Calculated properties

Q: What does r²SCAN+rVV10 give for monoclinic Tl3Br7F (Cm)?
A: The Fermi-level DOS including spin-orbit effects is 0.23 per eV per atom.